First-principles data

TiHI (P6_3/mmc) by DFT (r2SCAN) => density of states within about 0.2 eV of the Fermi level 0.934 states/eV per atom, spin polarisation near the Fermi level 100 %, largest spin moment on one atom 1.598 μB
Ag2HgBi (F-43m) by revPBE => density of states within about 0.2 eV of the Fermi level 0.640 states/eV per atom, mean Fermi velocity 7.506 10⁵ m/s
BiFeO3 (bismuth iron oxide) (R3c), (0001) in-plane biaxial strain of +0.5% by WC (remark: not the ground state) => density of states within about 0.2 eV of the Fermi level 0.608 states/eV per atom, spin polarisation near the Fermi level -63.90 %, largest spin moment on one atom 2.763 μB [experiment: unstrained BiFeO3 (perovskite, R3c): ordered moment = 3.7 μB (for Fe, neutron diffraction)]
MnGa2S4, sheet, +0.75% biaxial strain in its plane by DFT (PBE) => density of states within about 0.2 eV of the Fermi level 0.279 states/eV per atom, spin polarisation near the Fermi level 17.13 %, largest spin moment on one atom 3.898 μB, energy relative to the unstrained cell 0.476 meV/atom, mean in-plane stress, positive in tension 0.957 N/m
MnSiS3, two-dimensional crystal by DFT (LDA) => density of states within about 0.2 eV of the Fermi level 0.418 states/eV per atom, spin polarisation near the Fermi level -45.70 %, largest spin moment on one atom 2.628 μB
Au2AgIn (Pmm2) by DFT (PBEsol) => density of states within about 0.2 eV of the Fermi level 0.263 states/eV per atom, mean Fermi velocity 11.53 10⁵ m/s
ZnAl2Te4 (zinc aluminum telluride), two-dimensional crystal by DFT (PBEsol) => density of states within about 0.2 eV of the Fermi level 0.209 states/eV per atom
CoNi2Cu (P2/m) by DFT (r2SCAN) => density of states within about 0.2 eV of the Fermi level 0.890 states/eV per atom, mean Fermi velocity 3.225 10⁵ m/s, spin polarisation near the Fermi level -66.71 %, largest spin moment on one atom 1.930 μB
CoNi3SiPb3 (Pm) by DFT (PBEsol) => density of states within about 0.2 eV of the Fermi level 0.498 states/eV per atom
PtPdSi2 (Pmc2_1), -1% axial strain in the [001] direction by rev-vdW-DF2 => density of states within about 0.2 eV of the Fermi level 0.244 states/eV per atom, energy relative to the unstrained cell 0.905 meV/atom, uniaxial stress, positive in tension -1.856 GPa
CrTaC2 (P4/mmm) by r2SCAN+rVV10 => density of states within about 0.2 eV of the Fermi level 0.217 states/eV per atom, mean Fermi velocity 5.889 10⁵ m/s, spin polarisation near the Fermi level 22.73 %, largest spin moment on one atom 2.269 μB
Pd2Ni2GeSi3 (Pm), +3% biaxial strain in the (001) plane by DFT (PBE) => density of states within about 0.2 eV of the Fermi level 0.263 states/eV per atom
WMo (Cmmm), +4.5% equibiaxial strain in (010), other strain components zero by DFT (LDA) => density of states within about 0.2 eV of the Fermi level 0.576 states/eV per atom, mean Fermi velocity 7.495 10⁵ m/s, energy relative to the unstrained cell 121.7 meV/atom, mean in-plane stress, positive in tension 25.71 GPa
Cu4S2TeSe (P-6m2) by DFT (PBEsol) => density of states within about 0.2 eV of the Fermi level 0.688 states/eV per atom
LuNbSe4, two-dimensional crystal by PW91 => density of states within about 0.2 eV of the Fermi level 0.158 states/eV per atom
CrNb2N3 (I4/mmm) by DFT (PBEsol) (remark: not the ground state) => density of states within about 0.2 eV of the Fermi level 0.492 states/eV per atom, spin polarisation near the Fermi level 24.38 %, largest spin moment on one atom 2.305 μB
fluorite-type CoSi2 (Fm-3m) by DFT (LDA) => density of states within about 0.2 eV of the Fermi level 0.332 states/eV per atom, mean Fermi velocity 7.715 10⁵ m/s
AgInSe2 (R-3m) by DFT (PBEsol) => density of states within about 0.2 eV of the Fermi level 0.361 states/eV per atom, mean Fermi velocity 4.811 10⁵ m/s
CaLa2HfZn4 (R-3m) by DFT (PBEsol) => density of states within about 0.2 eV of the Fermi level 0.959 states/eV per atom
HfSi4C3Ge2 (R3m) by r2SCAN+rVV10 => density of states within about 0.2 eV of the Fermi level 0.234 states/eV per atom
ZrTaTe4 (P-3m1), -1.5% axial strain in the [11-20] direction by r2SCAN+rVV10 => density of states within about 0.2 eV of the Fermi level 0.510 states/eV per atom
W2Ag (Cmmm) by DFT (r2SCAN) => density of states within about 0.2 eV of the Fermi level 0.433 states/eV per atom
TaC (tantalum(IV) carbide) (P3m1) by PW91 => density of states within about 0.2 eV of the Fermi level 0.477 states/eV per atom
Ru2CoNi (P2/m) by DFT (r2SCAN) => density of states within about 0.2 eV of the Fermi level 1.128 states/eV per atom, mean Fermi velocity 3.920 10⁵ m/s, spin polarisation near the Fermi level -6.52 %, largest spin moment on one atom 1.760 μB